DFT results

Within PBE, the (11-20) surface of ScInN2 (scandium indium nitride) in R-3m, no. 166 (4.9 Å film) is found to have a surface energy of 2.1 J/m2.
An atomically thin sheet of GeAsSe was studied in HSE06, where its calculated widest gap near the Fermi level equals 2.804 eV and its calculated gap between filled and empty levels equals 2.804 eV.
A nitrogen-for-oxygen substitution (N_O) in Li2PdO2 (lithium palladium oxide) in Immm, no. 71 (1 in 18) was studied in r²SCAN, where its net spin moment of the cell equals 1 μB and its largest spin moment on one atom equals 0.434 μB.
Within HSE06, pyrite FeS2 in Pa-3 is found to have a calculated band gap of 1.7 eV.
The (0001) surface of β-germanium nitride (6.2 Å film) was studied in PET-OMAD-S+D3(BJ) (machine-learned potential), where its surface energy equals 2.3 J/m2.
The (110) surface of B2 NiAl in Pm-3m (22.3 Å film) was studied in WC, where its calculated band gap equals 0.0 eV. As measured, bulk NiAl (CsCl structure, Pm-3m) has a band gap of 0 eV (metallic, no gap).
Within PBEsol, a neutral nitrogen vacancy defect (v_N) (next to 2 Al and 4 Sc) in Sc3AlN4 (scandium aluminum nitride) in Pm-3m, no. 221 (32-atom cell) (remark: doubtful) is found to have a net spin moment of the cell of 0.193 μB and a largest spin moment on one atom of 0.010 μB.
Within PBEsol, a boron-for-carbon substitution (B_C) (site 2 of 2) in Si2CGe in P3m1, no. 156 (25% B) is found to have a density of states within about 0.4 eV of the Fermi level of 0.169 states/eV per atom.
Within PBE0@PBE, the (001) surface of CaF2 (calcium fluoride) in Pnma, no. 62 (3.5 Å film) is found to have an ionization energy of 11.3 eV. In the lab, CaF2 (Fm-3m) shows an ionisation energy of 11.96 eV (printed as work function, Fermi energy plus half the gap).
Within PBE, the (11-20) surface of Pb2SnS2Se in P3m1, no. 156 (4.3 Å film) is found to have an ionization energy of 4.6 eV.
Within r²SCAN, a neutral Ga-on-Y antisite in YIn2GaN4 in Cm (32-atom cell, from the pure elements) is found to have a formation energy of 2.2 eV.
Ga3Al3As4P2 in P1, no. 1 was studied in revPBE+D3(BJ) (remark: doubtful: it includes the strain energy of another functional's geometry), where its energy of mixing from GaAlAs2 and GaAlP2 in the Cm structure equals 0.313 meV/atom.
FeB4 (iron tetraboride) in Pnnm, no. 58 was studied in PBEsol, where its density of states within about 0.4 eV of the Fermi level equals 0.357 states/eV per atom.
The (110) surface of V2N (divanadium nitride) in I4_1/amd, no. 141 (5.6 Å film) was studied in PBEsol, where its surface energy equals 3.1 J/m2.
Within PBEsol, TaNbC2 (tantalum niobium carbide) in R-3m, no. 166 is found to have a density of states within about 0.2 eV of the Fermi level of 0.357 states/eV per atom.
A zinc-for-manganese substitution (Zn_Mn) in B2 PdMn (1 in 16) was studied in PBE, where its lattice constant a equals 3.104 Å, its mean distance from the doped site to its 8 nearest neighbours equals 2.660 Å and its change in volume per atom equals -0.235 %.